Computed values

We ran HSE06@PBE on ordered Ge<sub>0.5</sub>Sn<sub>0.5</sub>O<sub>2</sub> (Pmn2<sub>1</sub>, orthorhombic) and found that its calculated band-gap energy is 2.79 eV.

When C4 Hf1 Mo1 Ti2 (P2/m, monoclinic) (+3.6% [001] uniaxial strain, lateral dimensions fixed) is calculated with PBEsol, the calculated band-gap energy is 0.00 eV.

We ran r²SCAN on Co1 Fe2 Ni1 (R3m, rhombohedral) and found that its calculated band-gap energy is 0.00 eV.

When ordered RuGe<sub>0.25</sub>Si<sub>0.75</sub> (R3, rhombohedral) is calculated with r²SCAN, the calculated band-gap energy is 0.25 eV.